Calculated properties

cubic samarium lead nitride (Sm₃PbN) (Pm3̄m) was studied in r2SCAN (remark: 4f moments left out), where its net spin moment equals 0.00 μ_B/atom. EuAcBe2Si2 (P63/mmc) was studied in r2SCAN, where its net spin moment equals 1.33 μ_B/atom. Within r2SCAN, monoclinic silver cobalt chromium selenide (AgCo₂CrSe₄) (C2/m) is found to have a net spin moment of 0.00 μ_B/atom. Within r2SCAN+D4, tetragonal tungsten trioxide (P4/ncc) is found to have a net spin moment of 0.00 μ_B/atom.